When Be on Ta's site in B-Ta2O5 (C2/c) is calculated with r2SCAN with HSE06 band edges (remark: the host's gap is unsure; the carriers probably lie mostly on the host's atoms), the transition level ε(2+/1+) measured from the VBM is 1.33 eV and the transition level ε(1+/0) measured from the VBM is 1.59 eV.